Formula & Symmetry & Case & Theory & Remark & Highest Γ-point phonon frequency [cm^-1] \\
\hline
HfNSc$_{2}$ & No. 71 & - & DFT-PBEsol & without LO-TO splitting & 513 \\
Ge$_{2}$HfNbTa$_{2}$ & No. 63 & at 2.5 GPa & DFT-PBEsol & without LO-TO splitting & 277 \\
ordered Hg$_{0.2}$Zn$_{0.8}$Te & No. 160 & - & DFT-PBEsol & without LO-TO splitting & 195 \\
AlBGa$_{2}$N$_{4}$ & No. 111 & -0.75% (001) biaxial strain & DFT-r2SCAN & without LO-TO splitting & 776 \\
Al$_{2}$As$_{3}$In$_{2}$P & No. 156 & +1.2% (10$\bar{1}$0) biaxial strain & DFT-HSE06 & without LO-TO splitting & 419 \\
NaCl-type PSn & - & - & DFT-PBEsol & without LO-TO splitting & 135 \\
As$_{3}$CsMgZn$_{3}$ & No. 25 & same cell size and shape as CsCdZn$_{3}$As$_{3}$ & DFT-PBEsol & without LO-TO splitting & 303 \\
Al$_{3}$CoTa$_{2}$ & No. 166 & under uniaxial strain of +1% in the [11$\bar{2}$0] direction & EAM (force field) & doubtful: it relaxed to a cell whose proportions differ from the given one's by over 8%; without LO-TO splitting & 450 \\